* LiBS2 (P3m1), [0001] axis strained uniaxially by -2%: DFT (r2SCAN) (remark: doubtful: the k-points may have missed a band edge, or a crossing of bands) mean electron mass 0.39 electron masses
* BaCaHf2O6 (P4/mmm): DFT-PBE mean electron mass 0.50 electron masses
* HfSnSi2O8 (I-4m2): LAK mean electron mass 0.44 electron masses
* GeSi3O8 (C2/m), under uniaxial strain of +2% in the [001] direction, other dimensions fixed: DFT-PBE mean electron mass 0.41 electron masses
* MgTiO3 (I4/mcm): DFT-PBE (remark: doubtful) mean electron mass 0.78 electron masses
* Zn4TeSe3 (R3m): DFT-PBEsol mean electron mass 0.08 electron masses
* zinc-blende GaP (F-43m), -1% uniaxial strain along [110]: PW91 mean electron mass 0.31 electron masses [observed: GaP (F-43m): electron mass = 0.25 m_e (n-type, cyclotron mass, B along [100], pulsed-field cyclotron resonance)]
* Ga3P2As (Cc), (001) biaxial strain, ε = -2%: DFT (LDA) (remark: doubtful) mean electron mass 0.24 electron masses